Computed values

interstitial H near the interface of amorphous HfO2 on amorphous InGaZn4O7, 1.1 Å into the amorphous InGaZn4O7 from interface 1, bonded to 1 O at charge +1, bonded to 1 Hf + 1 Zn at charge -1 | HSE06 (remark: one site in one model; one charge is only metastable; the glass itself may hold the carrier; this method missed its lab check) | transition level above valence band of amorphous InGaZn4O7 (+1/-1) 3.26 eV | transition level below conduction band of amorphous InGaZn4O7 (+1/-1) -0.79 eV | transition level above valence band of amorphous HfO2 (+1/-1) 2.96 eV | transition level below conduction band of amorphous HfO2 (+1/-1) 2.59 eV
V_O–N complex near the a-Al2O3/a-InGaZn4O7 interface, depth in a-Al2O3 = 0.4 Å, relative to interface 2 | r²SCAN (remark: one site in one model; a metastable level in HSE06; the same calculation in HSE06 missed its lab check) | transition level above valence band of amorphous InGaZn4O7 (+1/0) 0.41 eV | transition level above valence band of amorphous InGaZn4O7 (0/-1) 0.76 eV